Calculated properties

tetragonal tristrontium diphosphide [I-42d, #122]
functional: perturbation theory (r2SCAN)
electronic permittivity, as AMSET was given it: 8.0

Cu3PSe3S [Cm], (110) surface
functional: r²SCAN
remark: may be polar
surface energy: 0.4 J/m²